DFT results

PBEsol run on ZnCdSb2P2 [Pm], 1 + 1 superlattice finished: mean distance from Zn to its 3 nearest neighbours = 2.584 Å, mean distance from Cd to its 3 nearest neighbours = 2.734 Å